DD-r2SCANH predicts that BaO2 [Cmcm] has a calculated energy gap of 5.73 eV.
HSE06+D3(BJ) predicts that W2Mo2S7Se [P3m1] has a lowest Γ-point phonon frequency excluding acoustic modes (imaginary reported as negative) of 24.06 1/cm.
When unstrained ZrO2 (P42/nmc) is measured, the thermal conductivity is 2.3 W/(m K) (TZP ceramic). When unstrained ZrO2 (tetragonal, P42/nmc) is measured, the thermal conductivity is 2.5 W/(m K) (ceramic, 293 K, Y2O3-stabilised (Y-TZP)). r²SCAN predicts that ZrO2 [P42/nmc] (-1% biaxial strain in the (100) plane) has a lowest Γ-point phonon frequency excluding acoustic modes (imaginary reported as negative) of 92.61 1/cm, a lattice thermal conductivity at 300 K, averaged over x, y and z of 6.234 W/mK, an in-plane (⊥ c) lattice thermal conductivity at 300 K of 7.029 W/mK, a phonon thermal conductivity along the c-axis at 300 K of 4.643 W/mK and a directionally averaged lattice thermal conductivity at 300 K without isotope scattering of 6.259 W/mK.
r²SCAN gives MoTi3N4 [Pmmm] an atomic volume of 9.6 Å³/atom.
GGA-PBEsol gives AlB4P3As2 [R3m] (external pressure of 3 GPa) a lowest Γ-point phonon frequency excluding acoustic modes (imaginary reported as negative) of 79.99 1/cm.
GGA-PBEsol predicts that BaScGa [P4/nmm] has a C33 of 56.45 GPa, a C44 of 13.12 GPa, an isotropic Poisson ratio (VRH) of 0.284, a polycrystalline longitudinal sound velocity of 3.524 km/s, a shear sound speed (polycrystalline) of 1.936 km/s and a θD^el of 208.1 K.
GGA-PBEsol predicts that CaGaAlS4 [P4/nbm] has a lowest Γ-point phonon frequency excluding acoustic modes (imaginary reported as negative) of 86.39 1/cm, an average high-frequency dielectric constant of 5.713, a directionally averaged long-wavelength refractive index of 2.390 and a refractive index difference ne − no of 0.225.
DFT-LDA gives KGaSe2 [C2/c] (remark: doubtful: it relaxed to a cell whose proportions differ from the given one's by over 8%) a heat of formation of -0.93 eV per atom.
PET-OMat-S (machine-learned potential) predicts that Sc2InN3 [Immm] (remark: without LO-TO splitting) has a highest phonon wavenumber at q = 0 (without LO–TO splitting) of 533 1/cm.
r2SCAN+rVV10 gives LiBaSrCuO4 [Pmmm] (remark: doubtful) a me* of 1.36 m0.
GGA-PBEsol gives BaMgGe [F-43m] (remark: doubtful: the gap is so narrow that the bands may be crossed or inverted) a calculated energy gap of 0.03 eV.
DFT-LDA predicts that BaScGaTe4 [P-42m] (fixed BaAlGaTe4 cell) has a calculated smallest valence-to-conduction band gap at the same k-point of 1.585 eV.
BEEF-vdW gives Ru3CdSiGe [I4/mmm] a heat of formation of -0.20 eV per atom.
HSE gives rock-salt ZrN [Fm-3m] ((111)-plane biaxial strain: -2.4%) (remark: without LO-TO splitting) a highest phonon wavenumber at q = 0 (without LO–TO splitting) of 536 1/cm.
HSE predicts that FeAuF6 [R-3] (+1.6% biaxial strain in the (10-10) plane, other dimensions held) has an average nearest-neighbor distance of 1.946 Å, a shortest Fe–neighbor distance in the first coordination shell of 1.921 Å and a distance from Fe to its farthest first-shell neighbor of 1.927 Å.
SCAN+rVV10 predicts that Be4TeO3 [P-43m] has a density of states N(E) averaged over approximately EF ± 0.4 eV of 0.112 states/eV per atom.
GGA-PBEsol gives VNbC2 [R-3m] a phonon-limited basal-plane resistivity at 300 K of 30.99 μΩ·cm, a ρph(300 K) along c of 32.86 μΩ·cm, a λe-ph of 0.780 and an electron mean free path (EMFP) at 300 K of 3.247 nm.
PET-OMAD-S (machine-learned potential) predicts that Co2NiCu3Sn6 [R-3] (remark: without LO-TO splitting) has a highest phonon wavenumber at q = 0 (without LO–TO splitting) of 245 1/cm.
GGA-PBEsol predicts that Cd5MgS5Se [P3m1] (remark: without LO-TO splitting) has a highest phonon wavenumber at q = 0 (without LO–TO splitting) of 362 1/cm.
optB88-vdW gives AuCuInGaTe4 [I-4] an atomic volume of 31.8 Å³/atom.
GGA-PBEsol gives ZrPtIn5 [P4/mmm] a resistivity ρ at 300 K of 51.1 μΩ·cm.
GGA-PBEsol gives BaCu2GeS4 [P3_121] (external pressure of 3 GPa) (remark: without LO-TO splitting) a highest phonon wavenumber at q = 0 (without LO–TO splitting) of 406 1/cm.
r²SCAN gives Ti2Rh [I4/mmm] a density of states N(E) averaged over approximately EF ± 0.2 eV of 0.423 states/eV per atom, a Fermi velocity averaged over the Fermi surface of 4.427 10⁵ m/s, a ħω_p (directional average) of 4.001 eV, a Drude ħω_p (ab-plane component) of 4.335 eV, a ħω_p,c of 3.230 eV and a direction-averaged ρλ of 15.01 10⁻¹⁶ Ω m².
vdW-DF-C09 gives MgPd2In3 [P6/mmm] a heat of formation of -0.16 eV per atom.